Simulation summary

formula  space group  functional  formation energy [eV atom⁻¹]
Hf3GeO8  I-42m  r2SCAN+rVV10  -3.37
ZnHg4Te5  R3m  r2SCAN+rVV10  -0.23
K6ZnBi5  Pmmn  r2SCAN+rVV10  -0.47
GaMg2SbN4  Pc  r2SCAN meta-GGA  -0.58
Sr2LiGe  R3m  rev-vdW-DF2  -0.38
V3Ru2CuO12  P-1  r2SCAN+U  -1.76
Al6Ga2Fe  P-62m  r2SCAN+rVV10  -0.05
InAu4Mg  Cmmm  r2SCAN meta-GGA  -0.33